* argutite (GeO2), applied [110]–[001] shear of +1.12%: rigid-ion Morse (force field) strain energy Es 0.622 meV atom⁻¹, shear stress component 1.892 GPa
* In2PAs (P-4m2), +0.8% biaxial strain in the (110) plane: DFT (LDA) calculated band gap 0.0 eV
* Zn4CdMgO6 (Cm): DFT-PBEsol average electron effective mass 0.15 m_0
* CuAu-ordered GaAlN2 (P-4m2), +3% uniaxial strain along [001], other dimensions held: DFT (LDA) strain energy Es 8.115 meV atom⁻¹